ωB97M-V/SMD//B3LYP-D4 with no outer waters run on aqueous equilibrium [Ru(H2O)6]³⁺ + C2H4O7P2⁴⁻ ⇌ [Ru(C2H5O7P2)(OH)(H2O)3]⁻ + 2 H2O, ligand, in any protonation state: 1-hydroxyethane-1,1-diphosphonate (remark: this method missed its lab check; the method's mean absolute error on like measurements is 8.1 log units) finished: log10 of the stability constant at 25 °C = 53.1, standard Gibbs energy of reaction (ΔrG°) at 25 °C = -303.2 kJ mol⁻¹
r2SCAN+rVV10//rev-vdW-DF2 run on decomposition of surface-bound Al(CH3)Cl2 to surface-bound Al(CH3)Cl and chlorine adatom on Ni(111) (remark: the same calculation in rev-vdW-DF2 missed its lab check; a bond is so stretched that an adsorbate may be little more than its pieces) finished: activation energy from the adsorbed reactant = 0.07 eV
r2SCAN run on Si [Fd-3m], ordered alloy with Mg on 1 of 16 Si sites, Si15Mg (F-43m), uncharged cell, stretched in the [111] direction with all other strains free to relax finished: separation of the neighboring silicon atoms pulled apart most under tensile loading to 12.5% strain = 2.651 Å, separation of the neighboring silicon atoms pulled apart most under tensile loading to 15% strain = 2.741 Å, separation of the neighboring silicon atoms pulled apart most under tensile loading to 17.5% strain = 2.872 Å, separation of the neighboring silicon atoms pulled apart most under tensile loading to 20% strain = 3.038 Å
transition-state theory on r2SCAN+rVV10 run on amorphous SiO2, reaction Si-O + CH3OH → Si-OCH3 + H-O of one molecule with one Si-O bond, at one 1.62 Å bond picked as typical, with the attacked Si bonded to 4 O, and the leaving O to 2 Si at an angle of 142° to the bond (remark: not checked against measurements; a learned potential made the glass; no tunnelling or back reaction) finished: base-10 logarithm of the ZPE-inclusive rate prefactor in s⁻¹ at 25 °C = 13.5, base-10 logarithm of the unimolecular rate constant in s⁻¹ for reaction of the pre-reactive complex at 400 °C = -1.3, common logarithm of the rate per bond in s⁻¹ at sorption equilibrium with 1 bar of gas at 400 °C = -5.6, base-10 logarithm of the ZPE-inclusive rate prefactor in s⁻¹ at 400 °C = 12.5, base-10 logarithm of the unimolecular rate constant in s⁻¹ for reaction of the pre-reactive complex at 900 °C = 4.3, common logarithm of the rate per bond in s⁻¹ at sorption equilibrium with 1 bar of gas at 900 °C = -1.4